DFT results

[r²SCAN] tetragonal PdRhLaSb2 (P4/nmm): average QTAIM charge of La = 1.60 e, average QTAIM charge of Rh = -0.92 e, average QTAIM charge of Pd = -0.61 e, average QTAIM charge of Sb = -0.03 e